| compound | system | functional | remark | result |
|---|---|---|---|---|
| (0001) face of AlN with three quarters of its outermost aluminum atoms bound to NH2 and the remainder to NH3 | C atom (bonded to 3 H and Al; one of 3 alike) of intact adsorbed AlMe3, coverage 1.00 per nm² | HSE06 ΔSCF on r2SCAN+rVV10 geometries | not checked against measurements; the slab has an unscreened polarization field | shift in C 1s binding energy from that of C bonded to 3 H and Al in gaseous trimethylaluminum (TMA) -2.44 eV |
| bare Cu(111) slab | C atom (in C2H5S; bonded to 3 H and C) of the adsorbed product of the step EtSH → SEt* + H* (EtSH dissociates at a bond to H), coverage 1.14 per nm² | r2SCAN ΔSCF on r2SCAN+rVV10 geometries | not checked against measurements; the product may have lower forms | core-level C 1s binding-energy shift (relative to C bonded to 3 H and C in gaseous EtSH, after adding the adsorbate-free surface's work function) -1.46 eV; initial-state part of the C 1s shift (relative to C bonded to 3 H and C in gaseous EtSH, after adding the adsorbate-free surface's work function) 0.60 eV; final-state (screening) part of the C 1s shift (relative to C bonded to 3 H and C in gaseous EtSH, after adding the adsorbate-free surface's work function) -2.06 eV |
| α-cristobalite SiO2(101) with 4.9 single silanols per nm² | C atom (in C6H14NSi; bonded to 2 H and 2 C; one of 2 alike) of the adsorbed product of the step O-H* + SiMe3(NC4H8) → O-SiMe2(NC4H8)* + CH4, coverage 0.61 per nm² | HSE06 ΔSCF on r2SCAN+rVV10 geometries | not checked against measurements; the product may have lower forms | core-level C 1s binding-energy shift (relative to C bonded to 2 H and 2 C in gaseous SiMe3(NC4H8)) 0.01 eV |
| bare Mo(110) | C atom (in C10H14CuO4; bonded to O and 2 C, and to Mo of the surface; one of 2 alike) of the adsorbed product of the step Cu(acac)2 → Cu(acac)* + acac*, coverage 0.89 per nm² | r2SCAN ΔSCF on r2SCAN+rVV10 geometries | not checked against measurements; the product may have lower forms | XPS chemical shift of C 1s vs. C bonded to 4 H in CH4(g) (adsorbate-free surface work function added) -0.25 eV; initial-state C 1s CLS vs C bonded to 4 H in CH4(g), after adding Φ of the adsorbate-free surface 4.15 eV; relaxation contribution to the C 1s chemical shift relative to C bonded to 4 H in the free CH4 molecule, after addition of the adsorbate-free substrate's work function -4.40 eV |
| 4H-silicon carbide | Si-site As (As_{Si}), 4H polytype, charge +1, on the Si site with 4 C at 1.88 to 1.89 Å, atom: C with 3 Si at 1.90 to 1.91 Å and 1 As at 1.92 Å, 1.9 Å from the defect | r2SCAN ΔSCF | such values missed their lab check | carbon 1s core-electron binding energy minus its value at the same site in the defect-free lattice 1.10 eV; C 1s XPS chemical shift vs. the mean of all carbon sites in the defect-free crystal 1.08 eV; C 1s BE shift due to initial-state effects, relative to the same lattice site in the pristine bulk 1.24 eV; final-state relaxation contribution to the C 1s BE shift from the perfect-lattice value at the same site -0.14 eV |
| (0001) face of ruthenium with 25% of its hcp hollows filled by oxygen in a 2×2 superstructure | C atom (in C3H9Si; bonded to 3 H and Si; one of 3 alike) of reacted SiMe3Cl (split into C3H9Si (on O) and Cl (on Ru)), coverage 0.99 per nm² | r2SCAN ΔSCF on r2SCAN+rVV10 geometries | not checked against measurements; other products may be lower | C 1s core-level shift (CLS) referenced to C with 3 H and one Si as neighbors in the free chlorotrimethylsilane molecule, with the adsorbate-free substrate's work function added -1.11 eV; initial-state part of the C 1s shift (relative to C bonded to 3 H and Si in gaseous SiMe3Cl, after adding the adsorbate-free surface's work function) 0.43 eV; final-state (screening) part of the C 1s shift (relative to C bonded to 3 H and Si in gaseous SiMe3Cl, after adding the adsorbate-free surface's work function) -1.54 eV |
| β-Si3N4(0001) surface with 6.0 NH2 and 6.0 NH groups per nm² | C atom (in C6H18HfN3; bonded to 2 H, N and C; one of 2 alike) of the adsorbed product of the step N-Hf(NEtMe)3* + NH3 → N-Hf(NH2)(NEtMe)2* + HNEtMe (earlier: Hf(NEtMe)4 binds at N-H and loses NEtMe as HNEtMe), coverage 0.67 per nm² | r2SCAN ΔSCF on r2SCAN+rVV10 geometries | not checked against measurements; the product may have lower forms | C 1s BE shift from C with 2 H, N and C as bonded neighbors in TEMAH vapor -1.66 eV; initial-state part of the C 1s shift (relative to C bonded to 2 H, N and C in gaseous Hf(NEtMe)4) -0.83 eV; final-state (screening) part of the C 1s shift (relative to C bonded to 2 H, N and C in gaseous Hf(NEtMe)4) -0.83 eV |
| bare Ir(111) slab | C atom (bonded to H, 2 C and Ru; one of 7 alike) of intact adsorbed Ru(EtCp)2, coverage 0.98 per nm² | RPBE ΔSCF on r2SCAN+rVV10 geometries | not checked against measurements; partly dissociated, with a bond stretched by over 18%; at best metastable, as a reacted form is lower | ΔEB(C 1s) after adding the work function Φ of the adsorbate-free surface, relative to C bound to H, 2 C and Ru in gaseous (EtCp)2Ru (1.43, 1.43 and 2.18 Å from its non-H neighbors) 0.23 eV |